DFT results

Q: What does r²SCAN give for Ti$_2$Pt$_9$Ga [P4/mmm]?
A: The optical reflectivity R at 450 nm is 63 %, the optical reflectivity R at 550 nm is 63 %, the optical reflectivity R at 633 nm is 60 % and the optical reflectivity R at 650 nm is 59 %.

Task: estimate the r²SCAN result for VCoAs [F$\bar{4}$3m].
Answer: optical reflectivity R at 450 nm 51 %, optical reflectivity R at 550 nm 48 %, optical reflectivity R at 633 nm 46 % and optical reflectivity R at 650 nm 46 %

Task: estimate the r²SCAN result for Sc$_3$Au$_4$Zn [P4/mmm].
Answer: optical reflectivity R at 450 nm 43 %, optical reflectivity R at 550 nm 51 %, optical reflectivity R at 633 nm 53 % and optical reflectivity R at 650 nm 53 %

Task: estimate the r²SCAN result for TiNbAuGa [Pmmm].
Answer: optical reflectivity R at 450 nm 47 %, optical reflectivity R at 550 nm 47 %, optical reflectivity R at 633 nm 52 % and optical reflectivity R at 650 nm 53 %